At the HSE06 level, Cu_i-Y_Hf in monoclinic HfO2 (in its lowest form at each charge) (remark: not checked against measurements) shows a change in defect formation energy at -1.5% volumetric strain under hydrostatic deformation, charge state +2, Fermi level at the VBM of 254 meV, a change in defect formation energy at +1.5% volumetric strain under hydrostatic deformation, charge state +2, Fermi level at the VBM of -280 meV, a strain-induced shift in formation energy under -2% in-plane biaxial strain on (001), q = +2, EF = E_VBM of 475 meV, a strain-induced shift in formation energy under +2% in-plane biaxial strain on (001), q = +2, EF = E_VBM of -542 meV, a formation energy change ΔE_form at the VBM for defect charge +2 (uniaxial stress ∥ [100], -1% strain) of 102 meV and a formation energy change ΔE_form at the VBM for defect charge +2 (uniaxial stress ∥ [100], +1% strain) of -112 meV.
At the HSE06 level, B on Si's site next to Sc on Si's site in 4H-SiC in P63mc (in its lowest form at each charge) (remark: not checked against measurements) shows a formation energy relative to the unstrained crystal at -1.5% hydrostatic volume strain, defect charge 0 of -13 meV, a formation energy relative to the unstrained crystal at +1.5% hydrostatic volume strain, defect charge 0 of 2 meV, a formation enthalpy change of the defect in charge state 0 with -2% equibiaxial strain in the (001) plane of -122 meV, a formation enthalpy change of the defect in charge state 0 with +2% equibiaxial strain in the (001) plane of -65 meV, a ΔE_form (-1% strain, uniaxial stress ∥ [100], q = 0, most stable orientation) of -151 meV and a ΔE_form (+1% strain, uniaxial stress ∥ [100], q = 0, most stable orientation) of -105 meV.